Relaxed structures from a DFT study of CoAl (Pm-3m); in biaxial tension in (100)

They can include metastable forms, forms that only their symmetry keeps from distorting, and reference structures, such as a clean host or a free molecule. Many lattices were held, and may come from another functional.

The crystal (CoAl), relaxed in r2SCAN with its biaxial tensile strain held at 0.8% and its other strains free:
{"group": "P4/mmm", "cell": {"a": 2.842, "c": 2.805}, "sites": [["Al", "1d", 0.5, 0.5, 0.5], ["Co", "1a", 0, 0, 0]]}

The crystal (CoAl), relaxed in r2SCAN with its biaxial tensile strain held at 2% and its other strains free:
{"group": "P4/mmm", "cell": {"a": 2.876, "c": 2.784}, "sites": [["Al", "1d", 0.5, 0.5, 0.5], ["Co", "1a", 0, 0, 0]]}

The crystal (CoAl), relaxed in r2SCAN with its biaxial tensile strain held at 4% and its other strains free:
{"group": "P4/mmm", "cell": {"a": 2.933, "c": 2.754}, "sites": [["Al", "1d", 0.5, 0.5, 0.5], ["Co", "1a", 0, 0, 0]]}

The crystal (CoAl), relaxed in r2SCAN with its biaxial tensile strain held at 6% and its other strains free:
{"group": "P4/mmm", "cell": {"a": 2.989, "c": 2.727}, "sites": [["Al", "1d", 0.5, 0.5, 0.5], ["Co", "1a", 0, 0, 0]]}

The crystal (CoAl), relaxed in r2SCAN with its biaxial tensile strain held at 8% and its other strains free:
{"group": "P4/mmm", "cell": {"a": 3.045, "c": 2.703}, "sites": [["Al", "1d", 0.5, 0.5, 0.5], ["Co", "1a", 0, 0, 0]]}

The crystal (CoAl), relaxed in r2SCAN with its biaxial tensile strain held at 10% and its other strains free:
{"group": "P4/mmm", "cell": {"a": 3.102, "c": 2.683}, "sites": [["Al", "1d", 0.5, 0.5, 0.5], ["Co", "1a", 0, 0, 0]]}

The crystal (CoAl), relaxed in r2SCAN with its biaxial tensile strain held at 12% and its other strains free:
{"group": "P4/mmm", "cell": {"a": 3.158, "c": 2.663}, "sites": [["Al", "1d", 0.5, 0.5, 0.5], ["Co", "1a", 0, 0, 0]]}

The crystal (CoAl), relaxed in r2SCAN with its biaxial tensile strain held at 14% and its other strains free:
{"group": "P4/mmm", "cell": {"a": 3.215, "c": 2.643}, "sites": [["Al", "1d", 0.5, 0.5, 0.5], ["Co", "1a", 0, 0, 0]]}

The crystal (CoAl), relaxed in r2SCAN with its biaxial tensile strain held at 16% and its other strains free:
{"group": "P4/mmm", "cell": {"a": 3.271, "c": 2.629}, "sites": [["Al", "1d", 0.5, 0.5, 0.5], ["Co", "1a", 0, 0, 0]]}

The crystal (CoAl), relaxed in r2SCAN with its biaxial tensile strain held at 18% and its other strains free:
{"group": "P4/mmm", "cell": {"a": 3.327, "c": 2.611}, "sites": [["Al", "1d", 0.5, 0.5, 0.5], ["Co", "1a", 0, 0, 0]]}

The crystal (CoAl), relaxed in r2SCAN with its biaxial tensile strain held at 22% and its other strains free:
{"group": "P4/mmm", "cell": {"a": 3.44, "c": 2.56}, "sites": [["Al", "1d", 0.5, 0.5, 0.5], ["Co", "1a", 0, 0, 0]]}

The crystal (CoAl), relaxed in r2SCAN with its biaxial tensile strain held at 24% and its other strains free:
{"group": "P4/mmm", "cell": {"a": 3.497, "c": 2.529}, "sites": [["Al", "1d", 0.5, 0.5, 0.5], ["Co", "1a", 0, 0, 0]]}

The crystal (CoAl), relaxed in r2SCAN with its biaxial tensile strain held at 20% and its other strains free:
{"group": "P4/mmm", "cell": {"a": 3.384, "c": 2.589}, "sites": [["Al", "1d", 0.5, 0.5, 0.5], ["Co", "1a", 0, 0, 0]]}

The crystal (CoAl), relaxed in PBEsol with its biaxial tensile strain held at 0.8% and its other strains free:
{"group": "P4/mmm", "cell": {"a": 2.847, "c": 2.806}, "sites": [["Al", "1d", 0.5, 0.5, 0.5], ["Co", "1a", 0, 0, 0]]}

The crystal (CoAl), relaxed in PBEsol with its biaxial tensile strain held at 2% and its other strains free:
{"group": "P4/mmm", "cell": {"a": 2.881, "c": 2.783}, "sites": [["Al", "1d", 0.5, 0.5, 0.5], ["Co", "1a", 0, 0, 0]]}

The crystal (CoAl), relaxed in PBEsol with its biaxial tensile strain held at 4% and its other strains free:
{"group": "P4/mmm", "cell": {"a": 2.937, "c": 2.749}, "sites": [["Al", "1d", 0.5, 0.5, 0.5], ["Co", "1a", 0, 0, 0]]}

The crystal (CoAl), relaxed in PBEsol with its biaxial tensile strain held at 6% and its other strains free:
{"group": "P4/mmm", "cell": {"a": 2.994, "c": 2.721}, "sites": [["Al", "1d", 0.5, 0.5, 0.5], ["Co", "1a", 0, 0, 0]]}

The crystal (CoAl), relaxed in PBEsol with its biaxial tensile strain held at 8% and its other strains free:
{"group": "P4/mmm", "cell": {"a": 3.05, "c": 2.695}, "sites": [["Al", "1d", 0.5, 0.5, 0.5], ["Co", "1a", 0, 0, 0]]}

The crystal (CoAl), relaxed in PBEsol with its biaxial tensile strain held at 10% and its other strains free:
{"group": "P4/mmm", "cell": {"a": 3.106, "c": 2.672}, "sites": [["Al", "1d", 0.5, 0.5, 0.5], ["Co", "1a", 0, 0, 0]]}

The crystal (CoAl), relaxed in PBEsol with its biaxial tensile strain held at 12% and its other strains free:
{"group": "P4/mmm", "cell": {"a": 3.163, "c": 2.649}, "sites": [["Al", "1d", 0.5, 0.5, 0.5], ["Co", "1a", 0, 0, 0]]}

The crystal (CoAl), relaxed in PBEsol with its biaxial tensile strain held at 14% and its other strains free:
{"group": "P4/mmm", "cell": {"a": 3.219, "c": 2.628}, "sites": [["Al", "1d", 0.5, 0.5, 0.5], ["Co", "1a", 0, 0, 0]]}

The crystal (CoAl), relaxed in PBEsol with its biaxial tensile strain held at 16% and its other strains free:
{"group": "P4/mmm", "cell": {"a": 3.276, "c": 2.604}, "sites": [["Al", "1d", 0.5, 0.5, 0.5], ["Co", "1a", 0, 0, 0]]}

The crystal (CoAl), relaxed in PBEsol with its biaxial tensile strain held at 18% and its other strains free:
{"group": "P4/mmm", "cell": {"a": 3.332, "c": 2.579}, "sites": [["Al", "1d", 0.5, 0.5, 0.5], ["Co", "1a", 0, 0, 0]]}

The crystal (CoAl), relaxed in PBEsol with its biaxial tensile strain held at 20% and its other strains free:
{"group": "P4/mmm", "cell": {"a": 3.389, "c": 2.556}, "sites": [["Al", "1d", 0.5, 0.5, 0.5], ["Co", "1a", 0, 0, 0]]}

The crystal (CoAl), relaxed in PBEsol with its biaxial tensile strain held at 22% and its other strains free:
{"group": "P4/mmm", "cell": {"a": 3.445, "c": 2.535}, "sites": [["Al", "1d", 0.5, 0.5, 0.5], ["Co", "1a", 0, 0, 0]]}

The crystal (CoAl), relaxed in PBEsol with its biaxial tensile strain held at 26% and its other strains free:
{"group": "P4/mmm", "cell": {"a": 3.558, "c": 2.5}, "sites": [["Al", "1d", 0.5, 0.5, 0.5], ["Co", "1a", 0, 0, 0]]}

The crystal (CoAl), relaxed in PBEsol with its biaxial tensile strain held at 28% and its other strains free:
{"group": "P4/mmm", "cell": {"a": 3.615, "c": 2.481}, "sites": [["Al", "1d", 0.5, 0.5, 0.5], ["Co", "1a", 0, 0, 0]]}

The crystal (CoAl), relaxed in PBEsol with its biaxial tensile strain held at 24% and its other strains free:
{"group": "P4/mmm", "cell": {"a": 3.502, "c": 2.517}, "sites": [["Al", "1d", 0.5, 0.5, 0.5], ["Co", "1a", 0, 0, 0]]}

The crystal (CoAl), relaxed in RPBE with its biaxial tensile strain held at 0.8% and its other strains free:
{"group": "P4/mmm", "cell": {"a": 2.896, "c": 2.854}, "sites": [["Al", "1d", 0.5, 0.5, 0.5], ["Co", "1a", 0, 0, 0]]}

The crystal (CoAl), relaxed in RPBE with its biaxial tensile strain held at 2% and its other strains free:
{"group": "P4/mmm", "cell": {"a": 2.931, "c": 2.831}, "sites": [["Al", "1d", 0.5, 0.5, 0.5], ["Co", "1a", 0, 0, 0]]}

The crystal (CoAl), relaxed in RPBE with its biaxial tensile strain held at 4% and its other strains free:
{"group": "P4/mmm", "cell": {"a": 2.988, "c": 2.798}, "sites": [["Al", "1d", 0.5, 0.5, 0.5], ["Co", "1a", 0, 0, 0]]}

The crystal (CoAl), relaxed in RPBE with its biaxial tensile strain held at 6% and its other strains free:
{"group": "P4/mmm", "cell": {"a": 3.046, "c": 2.769}, "sites": [["Al", "1d", 0.5, 0.5, 0.5], ["Co", "1a", 0, 0, 0]]}

The crystal (CoAl), relaxed in RPBE with its biaxial tensile strain held at 8% and its other strains free:
{"group": "P4/mmm", "cell": {"a": 3.103, "c": 2.743}, "sites": [["Al", "1d", 0.5, 0.5, 0.5], ["Co", "1a", 0, 0, 0]]}

The crystal (CoAl), relaxed in RPBE with its biaxial tensile strain held at 10% and its other strains free:
{"group": "P4/mmm", "cell": {"a": 3.16, "c": 2.72}, "sites": [["Al", "1d", 0.5, 0.5, 0.5], ["Co", "1a", 0, 0, 0]]}

The crystal (CoAl), relaxed in RPBE with its biaxial tensile strain held at 12% and its other strains free:
{"group": "P4/mmm", "cell": {"a": 3.218, "c": 2.699}, "sites": [["Al", "1d", 0.5, 0.5, 0.5], ["Co", "1a", 0, 0, 0]]}

The crystal (CoAl), relaxed in RPBE with its biaxial tensile strain held at 14% and its other strains free:
{"group": "P4/mmm", "cell": {"a": 3.275, "c": 2.677}, "sites": [["Al", "1d", 0.5, 0.5, 0.5], ["Co", "1a", 0, 0, 0]]}

The crystal (CoAl), relaxed in RPBE with its biaxial tensile strain held at 16% and its other strains free:
{"group": "P4/mmm", "cell": {"a": 3.333, "c": 2.655}, "sites": [["Al", "1d", 0.5, 0.5, 0.5], ["Co", "1a", 0, 0, 0]]}

The crystal (CoAl), relaxed in RPBE with its biaxial tensile strain held at 18% and its other strains free:
{"group": "P4/mmm", "cell": {"a": 3.39, "c": 2.627}, "sites": [["Al", "1d", 0.5, 0.5, 0.5], ["Co", "1a", 0, 0, 0]]}

The crystal (CoAl), relaxed in RPBE with its biaxial tensile strain held at 20% and its other strains free:
{"group": "P4/mmm", "cell": {"a": 3.448, "c": 2.603}, "sites": [["Al", "1d", 0.5, 0.5, 0.5], ["Co", "1a", 0, 0, 0]]}

The crystal (CoAl), relaxed in RPBE with its biaxial tensile strain held at 24% and its other strains free:
{"group": "P4/mmm", "cell": {"a": 3.563, "c": 2.563}, "sites": [["Al", "1d", 0.5, 0.5, 0.5], ["Co", "1a", 0, 0, 0]]}

The crystal (CoAl), relaxed in RPBE with its biaxial tensile strain held at 26% and its other strains free:
{"group": "P4/mmm", "cell": {"a": 3.62, "c": 2.545}, "sites": [["Al", "1d", 0.5, 0.5, 0.5], ["Co", "1a", 0, 0, 0]]}

The crystal (CoAl), relaxed in RPBE with its biaxial tensile strain held at 28% and its other strains free:
{"group": "P4/mmm", "cell": {"a": 3.678, "c": 2.527}, "sites": [["Al", "1d", 0.5, 0.5, 0.5], ["Co", "1a", 0, 0, 0]]}

The crystal (CoAl), relaxed in RPBE with its biaxial tensile strain held at 22% and its other strains free:
{"group": "P4/mmm", "cell": {"a": 3.505, "c": 2.583}, "sites": [["Al", "1d", 0.5, 0.5, 0.5], ["Co", "1a", 0, 0, 0]]}
